Computed values

- tetragonal K3AgBr2 (I4/mmm, tetragonal): DFT (PBEsol) softest optical mode frequency at q = 0 (negative if unstable) 23.26 cm⁻¹, orientationally averaged electronic relative permittivity ε_r,∞ 3.609, n_avg (long-wavelength limit, mean over directions) 1.900
- tetragonal HfCu5Al4 (P4/mmm, tetragonal): SevenNet-0 (machine-learned potential) (remark: doubtful: it relaxed to a cell whose proportions differ from the given one's by over 8%) softest optical mode frequency at q = 0 (negative if unstable) 49.57 cm⁻¹
- cubic NbIrCuAl (F-43m, cubic): DFT (LDA) softest optical mode frequency at q = 0 (negative if unstable) 95.53 cm⁻¹
- tetragonal Mg5PdGa (P4/mmm, tetragonal): PET-MAD-S 1.6 (machine-learned potential) softest optical mode frequency at q = 0 (negative if unstable) 100.8 cm⁻¹
- tetragonal HfZrMoCu (P4mm, tetragonal): DFT (PBEsol) softest optical mode frequency at q = 0 (negative if unstable) 92.69 cm⁻¹, basal-plane ρ_e-ph at 300 K 26.07 μΩ-cm, c-axis resistivity due to electron-phonon scattering at 300 K 26.84 μΩ-cm, electron-phonon mass enhancement parameter λ 0.570, conduction-electron mean free path at 300 K 4.090 nm
- tetragonal Co2Ni4In2BC (I4/mmm, tetragonal): DFT (r2SCAN) softest optical mode frequency at q = 0 (negative if unstable) 79.73 cm⁻¹
- orthorhombic ZrSi3C4 (Amm2, orthorhombic): PET-OMAD-S (machine-learned potential) softest optical mode frequency at q = 0 (negative if unstable) 136.8 cm⁻¹
- trigonal Cd2Mg4S3Se3 (P3m1, trigonal): DFT (r2SCAN) softest optical mode frequency at q = 0 (negative if unstable) 26.43 cm⁻¹
- Na2HfCl2Br4 (C2/m): DFT (PBEsol) softest optical mode frequency at q = 0 (negative if unstable) 30.52 cm⁻¹, orientationally averaged electronic relative permittivity ε_r,∞ 3.270, n_avg (long-wavelength limit, mean over directions) 1.808
- monoclinic Bi2Si2O7 (C2/m, monoclinic): r²SCAN+D3(BJ)-ATM softest optical mode frequency at q = 0 (negative if unstable) 59.11 cm⁻¹, orientationally averaged electronic relative permittivity ε_r,∞ 3.979, n_avg (long-wavelength limit, mean over directions) 1.995
- trigonal HfSnSe2Te2 (P-3m1, trigonal): rVV10 softest optical mode frequency at q = 0 (negative if unstable) 14.34 cm⁻¹
- monoclinic Ir2CoNi (C2/m, monoclinic): DFT (r2SCAN) softest optical mode frequency at q = 0 (negative if unstable) 117.8 cm⁻¹
- tetragonal NaGaGeO4 (I-4, tetragonal): PET-OMAD-S (machine-learned potential) softest optical mode frequency at q = 0 (negative if unstable) 117.0 cm⁻¹
- orthorhombic TaPd2 (Immm, orthorhombic), -1.5% biaxial strain parallel to (100): DFT (PBEsol) softest optical mode frequency at q = 0 (negative if unstable) 124.9 cm⁻¹
- tetragonal CaAlLaAg (P4mm, tetragonal): hybrid DFT (HSE06) softest optical mode frequency at q = 0 (negative if unstable) 76.84 cm⁻¹
- orthorhombic Nb11Ru (Immm, orthorhombic): GFN1-xTB (tight binding) softest optical mode frequency at q = 0 (negative if unstable) 71.01 cm⁻¹
- SrSb (Immm): vdW-DF3-opt2 softest optical mode frequency at q = 0 (negative if unstable) 58.64 cm⁻¹
- β-MoNi4, -1.5% biaxial strain parallel to (001): DFT (r2SCAN) softest optical mode frequency at q = 0 (negative if unstable) 207.3 cm⁻¹
- cubic NbCoSi (F-43m, cubic): AM05 softest optical mode frequency at q = 0 (negative if unstable) 291.4 cm⁻¹
- rhombohedral LiLaTe2 (R-3m, rhombohedral): r²SCAN+D4 softest optical mode frequency at q = 0 (negative if unstable) 88.45 cm⁻¹, orientationally averaged electronic relative permittivity ε_r,∞ 7.256, n_avg (long-wavelength limit, mean over directions) 2.694, double refraction (n_e − n_o) -0.165
- orthorhombic TaMo2 (Cmcm, orthorhombic): EAM (force field) softest optical mode frequency at q = 0 (negative if unstable) 94.96 cm⁻¹
- Ti4MoCo3 (P4/mmm): PET-OMat-S (machine-learned potential) softest optical mode frequency at q = 0 (negative if unstable) 73.78 cm⁻¹
- tetragonal NaBaTeF (P4/nmm, tetragonal): PET-MAD-S 1.6 (machine-learned potential) softest optical mode frequency at q = 0 (negative if unstable) 60.27 cm⁻¹
- tetragonal MgAg2SnSe4 (I-42m, tetragonal): DFT (r2SCAN) softest optical mode frequency at q = 0 (negative if unstable) 35.07 cm⁻¹, isotropic average of the lattice thermal conductivity tensor at 300 K 0.817 W m⁻¹ K⁻¹, lattice contribution to the thermal conductivity normal to the c axis at 300 K 0.894 W m⁻¹ K⁻¹, c-axis κ_lat at 300 K 0.663 W m⁻¹ K⁻¹, average κ_L at 300 K (isotopically pure) 0.823 W m⁻¹ K⁻¹